Computed values

PET-OMAD-S (machine-learned potential) predicts that monoclinic AlGaAsSb in Cc has an average volume per atom of 26 Å³/atom.
TM predicts that cubic Li4HF3 in Pm-3m has a hole effective mass mh* harmonically averaged over directions of 1.994 mₑ.
hybrid DFT (HSE06) gives orthorhombic Sr2CoO3 in Immm (on the lattice of Ca2CoO3) (remark: doubtful) a computed energy gap of 2.5 eV.
rMGGAC gives tetragonal CuHg2GaS4 in I-4 a computed energy gap of 0.5 eV.